Computed values

Calculations on Ta3Mo5 (Im-3m) (on the lattice of V3Mo5) with r2SCAN yield an avg. NN distance rNN of 2.670 Å and an average distance from the Ta site to its 8 nearest neighbors of 2.670 Å.
Calculations on EuGe2-type barium silicide with HSE12 yield a calculated band gap of 0.00 eV. Experimentally, BaSi2 (orthorhombic BaSi2 type, Pnma) has a band gap of 1.3 eV (300 K, indirect).
Calculations on CsH₂PO₃S (Cm) with r²SCAN50 yield a calculated Eg (direct) of 8.617 eV.
With PET-MAD-S 1.6+D3(BJ) (machine-learned potential), we obtain for RbLi₂F₃ (I4/mmm) an average volume per atom of 11.9 Å^3/atom.
With r2SCAN, we obtain for Ge₃SnO₆ (R-3) (remark: doubtful) an elastic stiffness constant C13 of 50.36 GPa, an elastic stiffness constant C33 of 237.9 GPa, an elastic stiffness constant C44 of 68.63 GPa, a Poisson's ratio (Hill) of 0.238, a polycrystalline P-wave velocity of 6.482 km s⁻¹ and a polycrystalline transverse sound velocity of 3.802 km s⁻¹.
With PBEsol, we obtain for WNi₃Cu₂ (P4/mmm) a ρ0λ within the basal plane of 8.269 10⁻¹⁶ Ω m², a c-axis resistivity–mean free path product of 9.678 10⁻¹⁶ Ω m², a Poisson's ratio (Hill) of 0.330, a polycrystalline P-wave velocity of 5.336 km s⁻¹, a polycrystalline transverse sound velocity of 2.689 km s⁻¹ and a ΘD (elastic) of 397.0 K.
Calculations on PdPtAgGa (I4/mmm) (ε_biax = -2% in the (001) plane) with HSE06 yield a N(E) within ~0.2 eV of EF of 0.200 states/eV per atom, a strain energy of 5.236 meV atom⁻¹ and a mean in-plane stress σ∥ (positive = tensile) of -2.999 GPa.
With PET-OMat-S (machine-learned potential), we obtain for TaCo3Zn2 (P4/mmm) a softest optical mode frequency at q = 0 (negative if unstable) of 97.02 cm^-1.
With r2SCAN, we obtain for Pb₄SnSTe₄ (R3m) (remark: without LO-TO splitting) a highest phonon wavenumber at q = 0 (without LO–TO splitting) of 184 cm^-1.
With PET-OMAD-S (machine-learned potential), we obtain for rocksalt indium(III) nitride (Fm-3m) (-0.5% uniaxial strain parallel to [111]) a strain energy of 0.297 meV atom⁻¹ and a uniaxial stress (tension positive) of -1.491 GPa.
With PET-OMAD-S (machine-learned potential), we obtain for Ta₄Ti₂C₃ (P3m1) an average volume per atom of 13.3 Å^3/atom.
Calculations on GeSi₅ (I-4m2) (1 GPa) with PBEsol (remark: without LO-TO splitting) yield a highest phonon wavenumber at q = 0 (without LO–TO splitting) of 502 cm^-1.